A 2D form of Cd2AsBr was studied in PBE+D3(BJ) (remark: doubtful), where its work function equals 4.51 eV.

Ta3Nb3C2N4 (Pmm2) (2 + 2 superlattice) was studied in PBEsol, where its density of states within about 0.4 eV of the Fermi level equals 0.376 states/eV per atom.

A 2D form of GeBiSbTe4 was studied in HSE06, where its theoretical smallest direct gap equals 0.821 eV.

Li2HfTa (Pmm2) was studied in PBEsol, where its energy of formation equals 0.37 eV per atom.

Y4AlInN6 (Pmmm) (superlattice with a 1 + 1 repeat) was studied in LDA (remark: doubtful), where its mean electron mass equals 0.31 electron masses.

Within LDA, a 2D form of NbS2 (remark: doubtful: it includes the strain energy of another functional's geometry) is found to have an energy of formation of -1.14 eV per atom.

AlInN2 (Cm) was studied in r2SCAN, where its hole mass (harmonic mean over directions) equals 0.439 m_e.

Within PBE+D3(BJ), a 2D form of PtSSe (parallel bilayer, Se-on-Pt stacking) (remark: doubtful) is found to have an ionization potential of 6.09 eV.

Within PBE, SnPbGe2P2As2 (Cm) (superlattice with a 2 + 2 repeat) (remark: doubtful: it includes the strain energy of another functional's geometry) is found to have an energy of formation of 0.08 eV per atom.

Within LDA (VWN), SnMoNi6 (P2_1/m) (superlattice with a 2 + 2 repeat) is found to have a density of states within about 0.4 eV of the Fermi level of 0.790 states/eV per atom.

Within mBJ, SnCdS2 (R-3m) is found to have a theoretical band gap of 0.90 eV.

Within HSE06, a sheet of GaSe (two layers, turned 180°, Se over a hollow) is found to have a theoretical band gap of 2.29 eV.

Within HSE06, a 2D form of ZrS2 (double layer, interlayer rotation 180°, S at the Zr top site) (remark: doubtful) is found to have an ionization potential of 7.03 eV.

Within rev-vdW-DF2, MoTaSe2S2 (P3m1) (superlattice with a 4 + 4 repeat) (remark: doubtful: it includes the strain energy of another functional's geometry) is found to have an energy of formation of -0.92 eV per atom.

AlGaPAs (Pmm2) (superlattice with a 1 + 1 repeat) was studied in PBEsol, where its mean electron mass equals 0.31 electron masses.

A sheet of SbGaSe2S (two layers, turned 180°, Se over S) was studied in r²SCAN+rVV10 (remark: doubtful: it includes the strain energy of another functional's geometry), where its binding energy of the two layers equals 0.173 J/m².

Na2TaNbO6 (R3) was studied in HSE06, where its theoretical band gap equals 4.05 eV.

Within MS2, In2AlGaP2As2 (Pm) (superlattice with a 3 + 3 repeat) is found to have a hole mass (harmonic mean over directions) of 0.154 m_e.

Na2Mg2SbAs (Pmma) (1 + 1 superlattice) was studied in PBEsol (remark: doubtful), where its hole mass (harmonic mean over directions) equals 0.250 m_e.

Al2AsP (P4/mmm) (superlattice with a 1 + 1 repeat) was studied in PET-OMAD-S (machine-learned potential), where its volume equals 17.0 Å³ per atom.

Within PBE, NaLiAl2S4 (P3m1) (1 + 1 superlattice) is found to have a mean electron mass of 0.28 electron masses.

Within PET-MAD-S 1.6 (machine-learned potential), Al2Ga2SbAs3 (P3m1) (superlattice with a 2 + 2 repeat) is found to have an elastic constant C44 of 30.97 GPa, a highest zone-centre vibration of the computed cell of 365.6 cm⁻¹, a Poisson's ratio (Hill average) of 0.254, a Vickers hardness (empirical estimate) of 5.593 GPa, a longitudinal speed of sound in a polycrystal of 4.936 km/s and a transverse speed of sound in a polycrystal of 2.837 km/s.

Within rev-vdW-DF2, a 2D form of PbSe (two monolayers stacked with a 180° twist, lead over hollow sites) is found to have a binding energy of the two layers of 0.299 J/m².

Within PET-OMat-S (machine-learned potential), Fe2MnCoB4 (Pm) (1 + 1 superlattice) is found to have an elastic Debye temperature of 758.2 K.